A neutral Si vacancy (site 2 of 3) in PbSiC2 in P3m1 (36-atom cell, from the pure elements) was studied in WC (remark: doubtful: it includes the strain energy of another functional's geometry), where its defect formation energy equals 6.29 eV. Within DFT (PBEsol), the (001) face of MnP-type MoAs (slab thickness = 6.4 Å) is found to have a work function of 4.66 eV. Within DFT (PBE), Li₂ZnSi₃ in P3m1 is found to have an energy of formation of -0.12 eV per atom. The (110) surface of NbRu2Al in P4/mmm (4.4 Å film) was studied in MACE-MPA-0 (machine-learned potential), where its surface energy equals 2.06 J/m².